First-principles data

* cubic Rb4SnS4 [P-43m]: DFT-PBEsol shear modulus (Hill average) 8.03 GPa, Young's modulus (Hill average) 20.75 GPa, elastic constant C11 31.06 GPa, elastic constant C12 9.34 GPa, elastic constant C44 6.56 GPa